Computed values

## BiNbO$_{2}$Cl$_{4}$ (space group Pm, monoclinic)
r2SCAN+rVV10 results
remark: or more
electron effective mass in the heaviest direction: 50 m0
maximum eigenvalue of the hole effective-mass tensor: 50 m0

## Ca$_{2}$PdH$_{4}$ (space group I4/mmm, tetragonal), temperature: 600, bands: hse06, doping: 20
Boltzmann transport at a constant relaxation time (r2SCAN's bands fitted to HSE06's, with spin-orbit coupling) results
thermopower at 600 K for hole doping of 10²⁰ cm⁻³ within the constant scattering time approximation: 212 uV/K
inertial (conductivity) effective mass at 600 K with 10²⁰ holes/cm³: 0.80 m0
Fermi surface complexity factor at 600 K for a hole concentration of 10²⁰ cm⁻³: 1.7
power factor S²σ at optimal hole doping at 600 K for a relaxation time of 10 fs: 16.6 μW/(cm K²)
p-type PF_max (best axis, 600 K, τ = 10 fs): 25.0 μW/(cm K²)
peak σS² along the most favourable axis relative to σS² along the least favourable axis at equal p-type doping (600 K): 842.0

## Tl$_{2}$La$_{2}$SnTe$_{5}$ (space group Cm, monoclinic)
DFT-HSE06 results
calculated band gap E$_{g}$: 1.52 eV

## LuBi(BO$_{3}$)$_{2}$ (space group R-3, rhombohedral)
DFT-r2SCAN results
static dielectric constant ε$_{0}$: 18.7

## SrAuSi (space group P-6m2, hexagonal)
DFT-r2SCAN results
crystallographic density D$_{x}$: 7.06 g/cc
cohesive energy E$_{c}$: 4.00 eV atom⁻¹
DOS(E$_{F}$): 0.501 per eV per atom

## Rb$_{3}$TeO$_{3}$F$_{3}$ (space group R3, rhombohedral)
DFT-r2SCAN results
max. k_t²: 5.2 %
d$_{33}$,max: 15.2 pC/N
maximum longitudinal piezoelectric stress coefficient: 0.39 C/m2
maximum e$_{31}$,f: 0.36 C/m2
g$_{33}$,max: 209.1 mV m/N
piezoelectric d coefficient for hydrostatic loading: 6.0 pC/N

## Cs2NaRhF6 (cesium sodium rhodium fluoride) (space group R-3m, rhombohedral)
r2SCAN+rVV10 results
frequency ω of the phonon with the highest Raman intensity: 517 cm-1
absolute Raman efficiency of the dominant line at wavenumbers greater than 50 cm⁻¹: 34.1 10⁻⁹ per cm and steradian
differential Raman cross-section per unit volume summed over all non-LO lines above 50 cm⁻¹: 154.4 10⁻⁹ per cm and steradian
Raman peak area ratio A$_{strongest}$/A$_{total}$ for non-LO modes above 50 cm⁻¹: 22 %
maximum phonon frequency ω$_{max}$ at the Gamma point (no NAC): 552 cm-1

## KNa(OCN)2 (space group R3m)
r2SCAN, of the electrons alone, at long wavelengths results
refractive index: 1.447
birefringence magnitude: 0.237

## AlRh(BO$_{3}$)$_{2}$ (space group R-3, rhombohedral), temperature: 300, grain: 20
Boltzmann equation in r2SCAN results
direction-averaged lattice contribution to the thermal conductivity at room temperature from Boltzmann transport theory at the r2SCAN level: 43.48 W/(m·K)
lattice thermal conductivity along the least conductive direction at room temperature (BTE, r2SCAN): 35.30 W/(m·K)
r2SCAN Boltzmann-transport lattice thermal conductivity anisotropy (highest/lowest direction) at room temperature: 1.35
⟨Γ/ω⟩ (phonon BTE, r2SCAN, 300 K): 0.5 %
relative coherence contribution to the lattice thermal conductivity at room temperature (BTE, r2SCAN): 1 %
r2SCAN lattice thermal conductivity at room temperature for a grain size of 20 nm: 10.5 W/(m·K)

## Sr2GaTaN4 (space group I-4)
DFT-PBE results
net spin moment: 0.00 μB/atom

## Zr$_{2}$PCl$_{2}$ (space group R-3m, rhombohedral)
optB86b-vdW results
volume per atom: 20.6 Å³ per atom

## Mg$_{4}$As$_{2}$N (space group I4/mmm, tetragonal)
DFT-r2SCAN results
ρ(300 K): 61.7 μΩ-cm

## AuPbBi (space group I4mm, tetragonal)
PBEsol with the coupling to phonons results
electronic specific heat coefficient γ: 6.11 mJ/(mol K²)

## LuPaO$_{4}$ (space group P4/mmm, tetragonal)
DFT-r2SCAN results
static dielectric constant ε$_{0}$: 22.6

## Tl$_{3}$LaCu$_{2}$Se$_{4}$ (space group C2/m, monoclinic)
r2SCAN+rVV10 results
net spin moment: 0.00 μB/atom

## Ca(IO$_{3}$)(OH) (space group P1, triclinic)
DFT-r2SCAN results
volume per atom: 16.1 Å³ per atom